We ran a photodiode's simulation (drift-diffusion, with HSE06's gap and AMSET on r2SCAN's bands) on O4 Sr2 Th1 (Pbam, No. 55) and found that its bandwidth-efficiency product is 0.00 GHz and its quantum efficiency at 266 nm is 0.00 %.
When Ag2 Ga2 S3 Te1 (C2, No. 5) is calculated with a photodiode's simulation (drift-diffusion, with HSE06's gap and carriers and r2SCAN+rVV10's spectrum), the bandwidth-efficiency product is 0.00 GHz.
We ran a photodiode's simulation (drift-diffusion, with HSE06's gap and AMSET on r2SCAN's bands) on Al3 C3 Lu1 (P6₃/mmc, No. 194) and found that its bandwidth-efficiency product is 0.00 GHz and its quantum efficiency at 670 nm is 0.00 %.
We ran a photodiode's simulation (drift-diffusion, with HSE06's gap and carriers and r2SCAN's spectrum) on wurtzite-stannite Cu₂HgSiS₄ and found that its bandwidth-efficiency product is 0.00 GHz and its quantum efficiency at 980 nm is 0.00 %.